DFT results

According to r²SCAN, BaH2SeI2 (space group Pnma) (window: 120 400) has a position of the strongest Raman peak between 120 and 400 cm⁻¹ of 215 cm⁻¹, a dS/dΩ of the strongest Raman line within 120–400 cm⁻¹ of 333.3 10⁻⁹ per cm and steradian, a total Raman scattering efficiency in the 120–400 cm⁻¹ range (excluding LO modes) of 575.7 10⁻⁹ per cm and steradian, an integrated intensity of the strongest Raman peak between 120 and 400 cm⁻¹ relative to the whole spectrum of 13 % and a maximum phonon frequency ω_max at the Gamma point (no NAC) of 2370 cm⁻¹. According to r²SCAN, MgPd2Ag (space group Fm-3m) has an atomic volume of 15.8 A^3/atom. According to PBEsol, rocksalt LaP (temperature: 300) has an undoped Seebeck coefficient at 300 K on which both scattering models agree of -29 μV/K. At the r²SCAN level, TaS2 (space group R-3m) shows an RMS Fermi velocity v_F,rms of 6.21 10⁵ m/s and a r2SCAN Drude plasma frequency averaged in the layer plane of 5.73 eV. At the phonons alone in PBEsol, at 300 K level, Ni2AlSi (space group Fm-3m) shows an electron mean free path at 300 K of 11.2 nm. According to r2SCAN+rVV10, BaIn2Br4 (space group Pmn2_1) has a separation ΔE between the top valence band and the next lower band at the hole band edge of 0.00 eV, a minimum CB to CB+1 separation ΔE_min around the CBM of 0.40 eV and a smallest energy separation to the next band among states near the valence band maximum of 0.00 eV. At the r²SCAN level, PdCuBe2 (space group P4/mmm) shows a mass density of 7.50 g/cm³, a decomposition energy ΔE_d (compound minus competing phases) of 28 meV atom⁻¹, a cohesive energy (E_coh) of 4.21 eV per atom and a density of states at the Fermi level of 0.26 per eV per atom. At the r2SCANh level, LiAlSiS4 (space group I-4) shows a magnetization M of 0.00 μB/atom. According to PBEsol, BaHgO2 (space group P2_12_12) has a clamped-ion dielectric permittivity ε(∞) of 4.42, a lowest optical phonon frequency at Γ of 29 cm⁻¹, a maximum phonon frequency ω_max at Γ (with NAC) of 637 cm⁻¹ and a total bandwidth of hyperbolic dispersion of 156 cm⁻¹. According to PBEsol, Li3Au2Ga3 (space group P-4m2) (wavelength: 633, thickness: 10) has a b* component in CIE L*a*b* color space of -2, a chroma C* of 3, a solar absorptance α_s (flat surface) of 27 %, a T_vis (daylight, 10 nm thick film) of 20 %, a spectral width of the hyperbolic region of 0.00 eV and a reflectance contrast between polarisations at 633 nm of 8 points. According to PBE, Zr3Ru2Pd (space group P-3m1) (wavelength: 633, thickness: 10) has a chroma C* of 4, a solar absorptance α_s (flat surface) of 40 %, a T_vis (daylight, 10 nm thick film) of 26 %, a spectral width of the hyperbolic region of 0.00 eV, a reflectance contrast between polarisations at 633 nm of 2 points and an average C_abs/V of a small sphere in water (λ = 400–700 nm) of 12.5 μm² per μm³. At the full matrix elements in PBEsol, on HSE06's bands level, zincblende ZnSe (space group F-43m) shows a μ_p (full-matrix-element calculation) of 81 cm²/(V s). According to r2SCAN, of the electrons alone, KGe2SbTe4 (space group R-3m) has a Δn of 2.269 and an optical index n of 4.794. According to r²SCAN, CaHgCd (space group P-6m2) has an atomic volume of 25.4 A^3/atom. At the self-consistent phonons (a learned potential corrected by PBEsol, on DFT's structure as the potential relaxed it when warm) level, AcF3 (space group P6_3/mmc) (temperature: 300) shows a static frequency of the softest superlattice mode at 300 K from SCPH using an interatomic potential corrected to PBEsol of -59 cm⁻¹, a lowest static phonon frequency among modes that double the unit cell at 300 K from SCPH using a potential corrected to PBEsol of 31 cm⁻¹, a static frequency ω of the lowest-lying q = 0 optical phonon at T = 300 K by SCPH on a PBEsol-corrected potential of 52 cm⁻¹, a lattice anharmonicity σ from SCPH at 300 K, structure optimised using a machine-learned force field with a PBEsol correction of 0.39 and an average atomic volume at 300 K calculated within SCPH on a PBEsol-corrected potential of 15.02 A^3/atom. At the r2SCAN, averaged at 300 K level, Zn4B6O13 (space group I-43m) shows an average effective mass of holes of 4.61 m0. According to r²SCAN, Co2Be3 (space group R-3m) (remark: the magnetic order is undecided) has a largest atom-resolved magnetic moment of 1.07 μ_B, a magnetic polarization J of 0.52 T, a magnitude of the spin polarisation of the Fermi-level density of states of 47 % and an energy of the lowest non-ferromagnetic order relative to the ferromagnetic state of 0.2 meV per magnetic atom. According to HSE06, HfTi2S6 (space group C2/m) has a calculated bandgap energy of 1.07 eV. At the a calculation of effective masses (r2SCAN on HSE06's structure, without spin-orbit coupling) level, HfSnN2 (space group P4/nmm) shows a r²SCAN mean hole effective mass m_h* of 0.22 m0, an electron DOS mass of 0.57 m0, an electron effective mass in the lightest direction of 0.14 m0, an electron effective mass in the heaviest direction of 0.57 m0, a CB to CB+1 separation ΔE at the CBM k-point of 1.51 eV and a hole density-of-states effective mass of 0.75 m0. At the r²SCAN level, Ba2Bi (space group I4/mmm) shows a 300 K resistivity of 8-nm-wide square nanowires calculated with the r²SCAN functional of 136.3 μΩ·cm. At the r²SCAN level, Zr3Ga (space group I-4) shows a decomposition energy ΔE_d (compound minus competing phases) of 40 meV atom⁻¹ and a density of states at the Fermi level of 0.97 per eV per atom. At the r2SCAN, of the electrons alone, at long wavelengths level, PbBrCl3 (space group P-1) shows a Δn of 0.658 and an optical index n of 2.143. According to PBEsol, ThAu2Pb (space group Fm-3m) has a logarithmic average phonon frequency ω_log of 5.7 meV, a London penetration depth λ_L in the clean limit of 45 nm, a ξ_clean of 6436 nm and a λ⟨ω²⟩ of 22 meV². At the r2SCAN+rVV10, averaged at 300 K level, CaSb2Se2S2 (space group R-3m) shows an average effective mass of holes of 0.48 m0. According to PBEsol, CrB-type YSi has a calculated bandgap energy of 0.00 eV. Experimentally, YSi (Cmcm) has a band gap of 0 eV (metallic, no gap). At the HSE06 level, InTaF6 (space group R-3) shows a calculated minimum direct band gap of 4.58 eV. According to HSE06, HfOF2 (space group P3_121) has a calculated bandgap energy of 7.03 eV. At the r2SCAN+rVV10 level, Cs3TlF4 (space group Pm-3m) shows an enthalpy of formation of -2.63 eV per atom. According to r2SCAN+rVV10, LiNO3 (space group R-3c) has a mass density of 2.48 g/cm³, a decomposition energy ΔE_d (compound minus competing phases) of -281 meV atom⁻¹ and a cohesive energy (E_coh) of 4.06 eV per atom. In the lab, it shows a density of 2.38 g/cm³ (given as specific gravity). At the r²SCAN level, CaSiH (space group Cmcm) shows a degree of current spin polarization (negative when minority-spin dominated) of 0.0 %. At the r2SCAN+rVV10, averaged at 300 K level, ThMg2Ge2 (space group P-3m1) shows an average effective mass of holes of 0.45 m0. According to r²SCAN, RbTlC4O4 (space group C2/m) has an enthalpy of formation of -0.83 eV per atom.